When a surface Ta atom (bonded to 10 Ta, and to F of the adsorbate; 0.1 Å above the adsorbate-free surface's top heavy atom; one of 6 alike) beside reacted WF6 (split into F4W (on Ta) and 2 × F (on Ta)) on bare Ta(110) (coverage 0.81 per nm²) is calculated with r²SCAN ΔSCF on r²SCAN+rVV10 geometries (remark: its lab check passed, but had no case like this; other products may be lower), the Ta 4f7/2 core-level binding energy (CLBE, Fermi-level reference, aligned to one measured peak) is 22.20 eV, the Ta 4f7/2 binding energy shift relative to the substrate peak is 0.63 eV, the initial-state term of ΔEB(Ta 4f7/2) relative to the substrate line is 0.76 eV and the relaxation contribution to the Ta 4f7/2 chemical shift with respect to the substrate peak is -0.13 eV.